Computed values

According to a collision-limit estimate on PBE0-D3(BJ), the gas-phase reaction InCp → In + Cp (remark: not checked against measurements; spin-orbit coupling is treated only roughly) has a log10(k∞,max/s⁻¹) at 200 °C of -16.2, a log10(k∞,max/s⁻¹) at 300 °C of -10.4 and a log10(k∞,max/s⁻¹) at 400 °C of -6.3.